DFT results

1. MnAu9Ni2 [P4/mmm]: OFR2 mean density of states in a window of roughly ±0.4 eV centred on E_F 0.778 states/eV per atom, near-E_F spin polarization 9.48 %, largest atomic spin magnetic moment 4.152 μ_B
2. Cr3NbZr2N6 [P3m1]: r²SCAN mean density of states in a window of roughly ±0.4 eV centred on E_F 0.256 states/eV per atom, near-E_F spin polarization -10.39 %, largest atomic spin magnetic moment 2.393 μ_B
3. Ni₂CaSb₂O₄Se₂ [I4/mmm], +2.4% strain along the [110] axis, no transverse cell relaxation: rev-vdW-DF2 mean density of states in a window of roughly ±0.4 eV centred on E_F 0.497 states/eV per atom, strain energy E_s 4.393 meV/atom, longitudinal stress in uniaxial tension (+) or compression (−) 3.713 GPa
4. NiPt₂Mg [P4/mmm], nonmagnetic calculation: GGA-PBEsol mean density of states in a window of roughly ±0.4 eV centred on E_F 0.973 states/eV per atom, energy with respect to the ferromagnetically initialized state 7.14 meV per Ni atom
5. Mo₂WO₈ [C2/m]: GGA-PBEsol mean density of states in a window of roughly ±0.4 eV centred on E_F 0.273 states/eV per atom
6. Hf8Ir4As3P [Cm], on the lattice of Hf8Ni4As3P: HSE mean density of states in a window of roughly ±0.4 eV centred on E_F 0.420 states/eV per atom
7. In₃Sc₆Cd₂Mg [C2/m]: r²SCAN mean density of states in a window of roughly ±0.4 eV centred on E_F 0.726 states/eV per atom, Voigt–Reuss–Hill shear modulus 34.59 GPa, Young's modulus E in the Hill approximation 89.23 GPa, Poisson's ratio (Hill) 0.290, polycrystalline longitudinal elastic wave velocity v_l 4.659 km s⁻¹, polycrystalline transverse sound velocity 2.535 km s⁻¹
8. Cd₃Hf₉CN₂ [P3̄m1], at the lattice parameters of Ti₉Cd₃CN₂: HSE mean density of states in a window of roughly ±0.4 eV centred on E_F 0.339 states/eV per atom
9. Al₅Ni₃PtCo [P4mm], P4mm chemical order, 18% hetero-pairs: GGA-PBEsol mean density of states in a window of roughly ±0.4 eV centred on E_F 0.465 states/eV per atom
10. dizirconium silicide [Pnma], -1.2% isotropic strain within the (001) plane: LDA mean density of states in a window of roughly ±0.4 eV centred on E_F 1.015 states/eV per atom
11. germanium(IV) selenide [Pbcn]: MS1 mean density of states in a window of roughly ±0.4 eV centred on E_F 0.102 states/eV per atom
12. MoPtO₄ [P2₁2₁2]: MS-PBEl mean density of states in a window of roughly ±0.4 eV centred on E_F 0.529 states/eV per atom
13. Ti3Nb2V2N7 [R3m]: LAK mean density of states in a window of roughly ±0.4 eV centred on E_F 0.567 states/eV per atom
14. Sn₂WO₆ [P4₂/mnm]: r²SCAN mean density of states in a window of roughly ±0.4 eV centred on E_F 0.234 states/eV per atom
15. Zr4S2Se5Te [P3m1], -1.5% biaxial strain in the (0001) plane: rSCAN mean density of states in a window of roughly ±0.4 eV centred on E_F 0.186 states/eV per atom
16. GaW₃C₂ [P6₃/mmc], at the lattice parameters of Ta₃GaC₂: OFR2 mean density of states in a window of roughly ±0.4 eV centred on E_F 0.645 states/eV per atom
17. Zn₇Hf₆ [R3̄m]: GGA-PBEsol mean density of states in a window of roughly ±0.4 eV centred on E_F 0.835 states/eV per atom, Voigt–Reuss–Hill shear modulus 60.98 GPa, Young's modulus E in the Hill approximation 156.6 GPa, C11 209.3 GPa, C12 85.65 GPa, C13 74.83 GPa
18. copper(II) hexafluorozirconate [P3̄]: GGA-PBEsol mean density of states in a window of roughly ±0.4 eV centred on E_F 0.276 states/eV per atom, near-E_F spin polarization -97.09 %, largest atomic spin magnetic moment 0.728 μ_B, total-energy difference E − E(ordered R3̄) 73.01 meV/atom
19. ZnPt₅Fe₂ [I4/mmm], nonmagnetic calculation: r²SCAN+rVV10 mean density of states in a window of roughly ±0.4 eV centred on E_F 1.194 states/eV per atom, total energy with respect to the ferromagnetically initialised solution 1435 meV per Fe atom
20. NpSi2 [C2/c]: PBEsol+SOC mean density of states in a window of roughly ±0.4 eV centred on E_F 1.601 states/eV per atom, largest atomic spin magnetic moment 2.945 μ_B, maximum absolute site-resolved orbital moment m_orb 2.647 μ_B
21. TaSn3SSe7 [P3m1], -0.5% biaxial strain in the (0001) plane: BEEF-vdW mean density of states in a window of roughly ±0.4 eV centred on E_F 0.241 states/eV per atom, strain energy E_s 0.484 meV/atom, mean in-plane stress σ_∥ (positive = tensile) -0.577 GPa
22. Sn₂Rh [Cmce], +1% isotropic strain within the (010) plane: GGA-PBEsol mean density of states in a window of roughly ±0.4 eV centred on E_F 0.381 states/eV per atom, strain energy E_s 2.512 meV/atom, mean in-plane stress σ_∥ (positive = tensile) 1.972 GPa
23. Ga₂Al₂Co₂Mn [F222]: LDA (VWN) mean density of states in a window of roughly ±0.4 eV centred on E_F 0.661 states/eV per atom, near-E_F spin polarization -31.54 %, largest atomic spin magnetic moment 1.361 μ_B
24. CrZr₂Hf₂N₅ [Immm], ferromagnetic order: LDA mean density of states in a window of roughly ±0.4 eV centred on E_F 0.358 states/eV per atom, near-E_F spin polarization 1.75 %, largest atomic spin magnetic moment 2.175 μ_B